Simulation summary

Task: estimate the r2SCAN+rVV10 result for Pd_2/β-Si3N4(10-10) with surface NH2 and NH densities of 4.5 and 4.5 nm⁻², respectively (most stable structure located, not reacted with the substrate) (remark: this method missed its lab check; this method wrongly makes the bulk metal magnetic).
Answer: formation energy per atom relative to the bulk metal 2.31 eV